Within r²SCAN, the (Al_Hf + S_O) complex in m-hafnium dioxide (net charge +3, at the O lattice position having 3 Hf atoms 2.04 to 2.14 Å away) (remark: such values missed their lab check) is found to have an initial-state O 1s BE shift vs. pristine bulk (one atom, 2.0 Å from defect center) of 2.83 eV, an initial-state O 1s BE shift vs. pristine bulk (one atom, 2.1 Å from defect center) of 2.73 eV, an initial-state O 1s ΔBE referenced to the defect-free host (1 atom, distance to defect center 2.3 Å, algebraic minimum over 2 nonequivalent sites at that distance) of 0.40 eV, an initial-state chemical shift of the oxygen 1s binding energy, referenced to the perfect lattice, for the atom with the higher value of 2 distinct kinds lying 2.3 Å from the centre of the defect of 0.50 eV, an initial-state O 1s BE shift vs. pristine bulk (one atom, 2.6 Å from defect center) of 0.61 eV and an initial-state O 1s BE shift vs. pristine bulk (one atom, 2.7 Å from defect center) of 0.65 eV. Within r²SCAN, Ge on Zr's site next to Si on Zr's site in monoclinic ZrO2 [P21/c] (charge 0) (remark: such values missed their lab check) is found to have an initial-state O 1s BE shift vs. pristine bulk (one atom, 1.4 Å from defect center) of -0.04 eV, an initial-state O 1s BE shift vs. pristine bulk (one atom, 1.9 Å from defect center) of 0.28 eV, an initial-state O 1s BE shift vs. pristine bulk (one atom, 2.0 Å from defect center) of 0.48 eV, an initial-state O 1s BE shift vs. pristine bulk (one atom, 2.3 Å from defect center) of 0.28 eV, an initial-state O 1s BE shift vs. pristine bulk (one atom, 2.6 Å from defect center) of 0.23 eV and an initial-state O 1s ΔBE referenced to the defect-free host (1 atom, distance to defect center 2.9 Å, algebraic minimum over 2 nonequivalent sites at that distance) of 0.24 eV.